1. KYbSe2 (potassium ytterbium selenide) (P63/mmc): r²SCAN-L me* 0.55 m₀
2. chalcopyrite MgSiP2 (I-42d): PBEsol+D3(BJ) me* 0.34 m₀
3. Al2SeSCl2 (Pm): PBEsol+D3 me* 0.34 m₀
4. GaVO4 (gallium orthovanadate) (I-4): r²SCAN me* 1.90 m₀